Simulation summary

Crystal  Space group  System  Method  Remark  Result
Nb8Ga  Fmmm  -  optB86b-vdW  doubtful: it includes the strain energy of another functional's geometry  E_f -0.05 eV atom⁻¹
BaMg₄Ge₃  No. 123  -  DFT (PBEsol)  -  electronic density of states near the Fermi level (within about 0.2 eV) 0.183 states/eV per atom; Hill shear modulus 39.93 GPa; VRH-averaged elastic modulus E 94.85 GPa; elastic stiffness constant C11 103.4 GPa; elastic stiffness constant C12 23.15 GPa; elastic stiffness constant C13 27.47 GPa
VPd₂Ag  No. 123  -  hybrid DFT (HSE06)  -  mean atomic volume 15.0 A^3/atom
HfTiNi₂W₂  No. 44  -  PET-OMat-S (machine-learned potential)  -  E_f -0.10 eV atom⁻¹
MgPb₃SnS₅  No. 160  -3.6% [0001] uniaxial strain, lateral dimensions fixed  PBE0-1/3  -  computed band gap Eg 1.40 eV
Ga₇NP₃Sb₃  No. 160  -  DFT (r2SCAN)  -  density ρ 5.066 g/cm³; mean nearest-neighbor separation 2.342 Å; lattice parameter a 3.976 Å; c 68.99 Å; mean Sb-site bond distance (CN = 4) 2.581 Å
In₃AlAs₂Bi₂  No. 156  -  DFT (PBEsol)  -  bulk modulus K 45 GPa
Mn2OsC6As6  P-31m  -  hybrid DFT (HSE06)  -  E_f 1.18 eV atom⁻¹
Rb₂Au₂SeS₃  No. 38  -  DFT (LDA)  -  computed band gap Eg 0.92 eV
Mo3S2SeTe3  Cm  at 6 GPa  rVV10  without LO-TO splitting  highest Γ-point phonon frequency 395 cm⁻¹
LaNiPdAs₂  No. 119  -  HISS  -  softest optical mode frequency at q = 0 (negative if unstable) 52.93 cm⁻¹
ordered Si₀.₂₅Ge₀.₇₅S₂  No. 1  -  rVV10  doubtful  reciprocal of the direction-averaged inverse hole effective mass 1.414 mₑ
Hf₂ZrMoSi₂  No. 42  -  PBEsol+DMFT  -  largest persistent d-electron local moment in the paramagnet 0.079 μB; largest instantaneous d-shell magnetic moment 1.786 μB; ratio of the quasiparticle effective mass to the band mass 1.039
27R-silicon carbide  -  under uniaxial strain of -1.5% in the [11̄00] direction  non-SCC DFTB (tight binding)  -  softest optical mode frequency at q = 0 (negative if unstable) 103.5 cm⁻¹
ordered Cd₀.₅Zn₀.₅S  No. 160  -  SCAN+rVV10  -  mean atomic volume 22.0 A^3/atom
TaV₂S₆  No. 148  -  r2SCAN+rVV10  doubtful  E_f -1.19 eV atom⁻¹